Computed values

| formula | symmetry | case | theory | anisotropic Migdal–Eliashberg critical temperature Tc (r²SCAN, SOC-corrected where applicable) [K] |
|---|---|---|---|---|
| Pd₃S₂ | R32 | spin-orbit: if heavy | anisotropic Eliashberg theory in r2SCAN | 0.0 |
| LiV₃B₈ | P6/mmm | spin-orbit: if heavy | anisotropic Eliashberg theory in r2SCAN | 0.1 |
| LiBe₃Al₄B₄ | P-43m | spin-orbit: if heavy | anisotropic Eliashberg theory in r2SCAN | 0.0 |
| Sc₃TiN₃ | Cm | spin-orbit: if heavy | anisotropic Eliashberg theory in r2SCAN | 2.3 |
| Ti2C | R-3m | spin-orbit: if heavy | anisotropic Eliashberg theory in r2SCAN | 0.6 |
| Ca3CdO | Pm-3m | spin-orbit: if heavy | anisotropic Eliashberg theory in r2SCAN | 0.0 |
| ZrTc₂ | P6₃/mmc | spin-orbit: if heavy | anisotropic Eliashberg theory in r2SCAN | 12.8 |
| KLiC₁₂ | P6/mmm | spin-orbit: if heavy | anisotropic Eliashberg theory in r2SCAN | 6.4 |